DFT results

rev-vdW-DF2 run on chromium(III) oxide chloride [#13] finished: mass per unit volume = 3.676 g/cm3, mean nearest-neighbor separation = 2.083 Å, a-axis length = 3.154 Å, b = 7.663 Å, c lattice constant = 4.945 Å, β (conventional cell) = 128.6 deg [experiment: CrOCl (Pmmn): density = 3.5 g/cm³]
PBEsol run on AlGa5N5Sb [#156] (remark: without LO-TO splitting) finished: ω_max(Γ) = 760 cm⁻¹
PBE+rVV10L run on FeGeIr3Ni3 [#99] (remark: not the ground state; doubtful: it includes the strain energy of another functional's geometry) finished: heat of formation = -0.1 eV atom⁻¹
PBE run on O9Pb3Ti2Zr [#123] finished: theoretical minimum direct band gap = 1.697 eV
r2SCAN run on CrGe3Y [#194] (remark: doubtful: it includes the strain energy of another functional's geometry) finished: heat of formation = -0.4 eV atom⁻¹
PBE run on AlLi2O4V [#10] finished: a-axis length = 5.089 Å, b = 2.843 Å, c lattice constant = 5.135 Å, mass per unit volume = 3.710 g/cm3, mean nearest-neighbor separation = 1.995 Å, β (conventional cell) = 110.2 deg
SevenNet-l3i5+D3(BJ) (machine-learned potential) run on La2ScAlO6 [R-3] finished: atomic volume = 12 Å3/atom
PW91 run on Ba2Bi3PPd4 [#99] finished: D(E) averaged from about 0.2 eV below to about 0.2 eV above E_F = 0.546 states/eV per atom